## Al2PSb in R3m, at 3 GPa
PET-MAD-S 1.6 (machine-learned potential) results
average lattice thermal conductivity at room temperature: 20.86 W/m·K
lattice thermal conductivity κ_⊥ (normal to c) at room temperature: 25.85 W/m·K
average lattice thermal conductivity of the isotopically pure crystal at room temperature: 21.02 W/m·K